Computed values

At the harmonic transition-state theory on RPBE//rev-vdW-DF2 level, the surface reaction Ir(CH₂CHCH₂)(CO)₂_ads → Ir(CH₂CHCH₂)(CO)_ads + CO_ads at the Al/Ir-terminated (110) surface of IrAl shows a base-10 logarithm of the forward reaction rate constant in s⁻¹ at 200 °C of 10.6, a base-10 logarithm of the forward reaction rate constant in s⁻¹ at 300 °C of 11.0, a base-10 logarithm of the forward reaction rate constant in s⁻¹ at 400 °C of 11.3 and a common logarithm of the rate constant of the back reaction in s⁻¹ per site, at 300 °C and unit coverages of 5.1.

According to harmonic transition-state theory on optB88-vdW//rev-vdW-DF2, cyclo[C(CH(CH₂)₂)CHCC(CH₃)(O)CHCH](ads) + O(ads) → cyclo[C(CH(CH₂)₂)CCHC(CH₃)(O)CCH](ads) + OH(ads) on Ru(101̄5) (remark: the same calculation in rev-vdW-DF2 missed its lab check on barriers) has a log10 of the forward rate constant in s⁻¹ at 200 °C, per site at unit coverages of -1.6, a log10 of the forward rate constant in s⁻¹ at 300 °C, per site at unit coverages of 0.9, a log10 of the forward rate constant in s⁻¹ at 400 °C, per site at unit coverages of 2.8 and a common logarithm of the rate constant of the back reaction in s⁻¹ per site, at 300 °C and unit coverages of 4.8.

According to harmonic transition-state theory on rev-vdW-DF2, dissociation of adsorbed WOCl₄ into WCl₄* and O* on Si-terminated t-WSi₂(112) (tetragonal) (remark: this method missed its lab check on barriers; the surface itself rearranges; a lower path, on which other bonds change too, may exist; a reactant or product has no intact minimum) has a base-10 logarithm of the forward reaction rate constant in s⁻¹ at 200 °C of 1.7, a base-10 logarithm of the forward reaction rate constant in s⁻¹ at 300 °C of 3.6, a base-10 logarithm of the forward reaction rate constant in s⁻¹ at 400 °C of 5.0 and a base-10 logarithm of the reactive sticking coefficient at 300 °C of 0.0.

At the harmonic transition-state theory on optB88-vdW//rev-vdW-DF2 level, the decomposition of chemisorbed or physisorbed SiCl₄ to surface-bound SiCl₃ and Cl on Co/Si-terminated CoSi(100) (remark: the same calculation in rev-vdW-DF2 missed its lab check on barriers) shows a base-10 logarithm of the forward reaction rate constant in s⁻¹ at 200 °C of 6.7, a base-10 logarithm of the forward reaction rate constant in s⁻¹ at 300 °C of 7.7, a base-10 logarithm of the forward reaction rate constant in s⁻¹ at 400 °C of 8.5, a common logarithm of the rate constant of the back reaction in s⁻¹ per site, at 300 °C and unit coverages of -2.7 and a base-10 logarithm of the reactive sticking coefficient at 300 °C of -2.4.

According to harmonic transition-state theory on r2SCAN+rVV10//rev-vdW-DF2, the dissociation of adsorbed N₂H₄ into adsorbed NH₂NH and H on the Ir(111) surface precovered with 1.2 MeCp ligands per nm² (1.61 nm² of surface per periodic cell) (remark: the same calculation in rev-vdW-DF2 missed its lab check on clean surfaces' barriers) has a base-10 logarithm of the forward reaction rate constant in s⁻¹ at 200 °C of 6.2, a base-10 logarithm of the forward reaction rate constant in s⁻¹ at 300 °C of 7.2, a base-10 logarithm of the forward reaction rate constant in s⁻¹ at 400 °C of 7.9 and a common logarithm of the rate constant of the back reaction in s⁻¹ per site, at 300 °C and unit coverages of 4.6.

At the harmonic transition-state theory on rev-vdW-DF2 level, the reaction NHN* → NH* + N* on Cu(111) (remark: this method missed its lab check on barriers) shows a base-10 logarithm of the forward reaction rate constant in s⁻¹ at 200 °C of -0.7, a base-10 logarithm of the forward reaction rate constant in s⁻¹ at 300 °C of 1.5, a base-10 logarithm of the forward reaction rate constant in s⁻¹ at 400 °C of 3.1 and a common logarithm of the rate constant of the back reaction in s⁻¹ per site, at 300 °C and unit coverages of 2.2.

According to harmonic transition-state theory on RPBE//rev-vdW-DF2, the fragmentation CH₂NH₂(a) → CH₂(a) + NH₂(a) on (210)-oriented TiSi with silicon termination (axis convention b < c < a) has a base-10 logarithm of the forward reaction rate constant in s⁻¹ at 200 °C of 3.6, a base-10 logarithm of the forward reaction rate constant in s⁻¹ at 300 °C of 5.4, a base-10 logarithm of the forward reaction rate constant in s⁻¹ at 400 °C of 6.6 and a common logarithm of the rate constant of the back reaction in s⁻¹ per site, at 300 °C and unit coverages of -0.2.

At the harmonic transition-state theory on RPBE//rev-vdW-DF2 level, the reaction HiPr-amd* → iPr-amd* + H* on Si-terminated CoSi2(111) (HiPr-amd: N,N'-diisopropylacetamidine, iPr-amd: N,N'-diisopropylacetamidinate) (remark: the barrier may be too low, as DFT didn't follow the whole path) shows a base-10 logarithm of the forward reaction rate constant in s⁻¹ at 200 °C of 4.2, a base-10 logarithm of the forward reaction rate constant in s⁻¹ at 300 °C of 5.7, a base-10 logarithm of the forward reaction rate constant in s⁻¹ at 400 °C of 6.8, a common logarithm of the rate constant of the back reaction in s⁻¹ per site, at 300 °C and unit coverages of 8.7 and a base-10 logarithm of the reactive sticking coefficient at 300 °C of -13.6.

According to harmonic transition-state theory on optB88-vdW//rev-vdW-DF2, the reaction SiCl2F2* → SiClF2* + Cl* on Si-terminated IrSi(011) (axes b < a < c) (remark: the same calculation in rev-vdW-DF2 missed its lab check on barriers) has a base-10 logarithm of the forward reaction rate constant in s⁻¹ at 200 °C of 4.0, a base-10 logarithm of the forward reaction rate constant in s⁻¹ at 300 °C of 5.5, a base-10 logarithm of the forward reaction rate constant in s⁻¹ at 400 °C of 6.4, a common logarithm of the rate constant of the back reaction in s⁻¹ per site, at 300 °C and unit coverages of -7.0 and a base-10 logarithm of the reactive sticking coefficient at 300 °C of -6.8.

According to harmonic transition-state theory on rev-vdW-DF2, the reaction Co(iPr-amd)2* + O* → Co(iPr-amd)* + CH3CH(CH3)NC(CH3)(O)NCH(CH3)CH3* on Co(0001) (iPr-amd: N,N'-diisopropylacetamidinate) (remark: this method missed its lab check on barriers; the barrier may be far too high, as the path may not begin at the reactant's lowest pose; only an estimate, as no saddle converged) has a log10 of the forward rate constant in s⁻¹ at 200 °C, per site at unit coverages of -19.3, a log10 of the forward rate constant in s⁻¹ at 300 °C, per site at unit coverages of -14.0, a log10 of the forward rate constant in s⁻¹ at 400 °C, per site at unit coverages of -10.4 and a common logarithm of the rate constant of the back reaction in s⁻¹ per site, at 300 °C and unit coverages of -5.7.

At the harmonic transition-state theory on r2SCAN+rVV10//rev-vdW-DF2 level, the elementary step SiH₃SiH₂SiH₂* + * → SiH₂SiH₂* + SiH₃* on Si-terminated Mo₃Si(110) (remark: the same calculation in rev-vdW-DF2 missed its lab check on barriers; an adsorbate has partly split) shows a base-10 logarithm of the forward reaction rate constant in s⁻¹ at 200 °C of 10.5, a base-10 logarithm of the forward reaction rate constant in s⁻¹ at 300 °C of 10.9 and a base-10 logarithm of the forward reaction rate constant in s⁻¹ at 400 °C of 11.1.

According to harmonic transition-state theory on r2SCAN+rVV10//rev-vdW-DF2, cyclo[CCCH₂CH₂CHCHCH₂CH]* + O* → cyclo[CCCH₂CHCHCHCH₂CH]* + OH* on Rh(211) (remark: the same calculation in rev-vdW-DF2 missed its lab check on barriers; the slab's lower magnetic state isn't used) has a log10 of the forward rate constant in s⁻¹ at 200 °C, per site at unit coverages of -1.6, a log10 of the forward rate constant in s⁻¹ at 300 °C, per site at unit coverages of 1.0, a log10 of the forward rate constant in s⁻¹ at 400 °C, per site at unit coverages of 2.8 and a common logarithm of the rate constant of the back reaction in s⁻¹ per site, at 300 °C and unit coverages of -1.4.

At the harmonic transition-state theory on r2SCAN+rVV10//rev-vdW-DF2 level, the surface reaction TiH(NH₂)F_ads → TiHF_ads + NH₂_ads at the N/Ti-terminated (100) surface of TiN (remark: the same calculation in rev-vdW-DF2 missed its lab check on barriers) shows a base-10 logarithm of the forward reaction rate constant in s⁻¹ at 200 °C of -4.4, a base-10 logarithm of the forward reaction rate constant in s⁻¹ at 300 °C of -1.4, a base-10 logarithm of the forward reaction rate constant in s⁻¹ at 400 °C of 0.7 and a common logarithm of the rate constant of the back reaction in s⁻¹ per site, at 300 °C and unit coverages of 10.1.

At the harmonic transition-state theory on optB88-vdW//rev-vdW-DF2 level, CH₃CH(CH₂)NCHCHNCH(CH₃)CH₃_ad → CH₃CH(CH₃)NCHCHNC(CH₂)CH₃_ad + H_ad on δ-Ni₂Si (100) (Ni-terminated, axes b < a < c) (remark: the same calculation in rev-vdW-DF2 missed its lab check on barriers) shows a base-10 logarithm of the forward reaction rate constant in s⁻¹ at 200 °C of 4.6, a base-10 logarithm of the forward reaction rate constant in s⁻¹ at 300 °C of 6.0, a base-10 logarithm of the forward reaction rate constant in s⁻¹ at 400 °C of 6.9 and a common logarithm of the rate constant of the back reaction in s⁻¹ per site, at 300 °C and unit coverages of 3.3.

At the harmonic transition-state theory on rev-vdW-DF2 level, MoO(acac)* → Mo(acac)* + O* on the Mo(111) surface (acac: acetylacetonate) (remark: this method missed its lab check on barriers) shows a base-10 logarithm of the forward reaction rate constant in s⁻¹ at 200 °C of 4.4, a base-10 logarithm of the forward reaction rate constant in s⁻¹ at 300 °C of 5.9, a base-10 logarithm of the forward reaction rate constant in s⁻¹ at 400 °C of 7.0 and a common logarithm of the rate constant of the back reaction in s⁻¹ per site, at 300 °C and unit coverages of 7.7.

According to harmonic transition-state theory on rev-vdW-DF2, the splitting of cyclo[CH₂CH₂CH₂CHCHCH] into cyclohexa-1,3-diene and atomic hydrogen on tungsten (110) (all species adsorbed) (chd: 1,3-cyclohexadiene) (remark: this method missed its lab check on barriers) has a base-10 logarithm of the forward reaction rate constant in s⁻¹ at 200 °C of 11.0, a base-10 logarithm of the forward reaction rate constant in s⁻¹ at 300 °C of 11.4, a base-10 logarithm of the forward reaction rate constant in s⁻¹ at 400 °C of 11.6 and a common logarithm of the rate constant of the back reaction in s⁻¹ per site, at 300 °C and unit coverages of 6.0.